Simulation summary

## Y5NiS4 (C2/m)
DFT-r2SCAN results
computed band gap: 0.0 eV

## ErCuO2 (R-3m)
DFT-HSE06 results
remark: 4f levels left out
computed band gap: 4.0 eV

## CuMg2InS4 (Pmn21)
DD-RSH-CAM with spin-orbit coupling results
computed band gap: 3.4 eV

## RaAg2GeS4 (I222)
DFT-HSE06 results
computed band gap: 1.7 eV

## β-GaN
DFT-HSE06 results
computed band gap: 3.0 eV
measured: band gap 3.3 eV (cubic)

## ZnAlON (P3m1)
DFT-HSE06 results
computed band gap: 3.8 eV

## RaGa2O4 (P63)
DFT-HSE06 results
computed band gap: 4.6 eV

## Ba(N3)Cl (P21/m)
r²SCANh results
computed band gap: 5.3 eV